{"formula": "Cu₄YP₂", "sg": "P4₂/mnm, tetragonal", "case": "(001) slab, thickness t = 7.5 Å", "xc": "DFT (r2SCAN)", "calculated energy gap [eV]": 0.00}
{"formula": "AgCu4", "sg": "P4/mmm", "case": "(101) surface, 10.6 Å film", "xc": "hybrid DFT (HSE06)", "vacuum work function [eV]": 4.25}
{"formula": "AlHf₄P", "sg": "I422, tetragonal", "case": "Ti_Hf defect, on 1 of 16 sublattice sites", "xc": "DFT (r2SCAN)", "substitutional energy [eV]": 0.24}
{"formula": "Na4MgSi2Se6", "sg": "C2", "case": "In substituting for Si, 1 in 4", "experiment": "undoped Na4MgSi2Se6 (monoclinic, C2): band gap 2.85 eV", "xc": "HISS", "calculated width of the largest electronic gap close to EF [eV]": 2.400, "calculated electronic gap between occupied and empty levels [eV]": 1.161, "net spin magnetization integrated over the cell [μB]": 1, "highest spin moment of any atom [μB]": 0.131}
{"formula": "AlZnLa", "sg": "Pnma, orthorhombic", "case": "neutral Oᵢ defect, 24-atom simulation cell", "xc": "DFT (r2SCAN)", "electronic DOS in a window of about ±0.4 eV centered on the Fermi energy [states/eV per atom]": 0.439}
{"formula": "Hf5Te4", "sg": "I4/m", "xc": "r²SCAN+D3(BJ)-ATM", "electronic DOS in a window of about ±0.4 eV centered on the Fermi energy [states/eV per atom]": 0.542}
{"formula": "ordered WS₁.₅Te₀.₅", "sg": "C2/m, monoclinic", "case": "freestanding sheet, 1L nanosheet", "xc": "r²SCAN+SOC", "remark": "doubtful", "ionization potential [eV]": 5.79}
{"formula": "Ga₄In₂PAs₅", "sg": "Cm, monoclinic", "case": "neutral V_As defect (site 3 of 5), 36-atom simulation cell", "xc": "hybrid DFT (HSE06)", "calculated width of the largest electronic gap close to EF [eV]": 0.882, "calculated electronic gap between occupied and empty levels [eV]": 0.000}